According to r²SCAN, diffusion of V_Ir along the Σ3 (111) symmetric tilt grain boundary with a [1-10] tilt axis in CsCl-type IrAl (remark: not checked against measurements) has a defect segregation energy with respect to bulk IrAl (negative = bound) of 1.36 eV.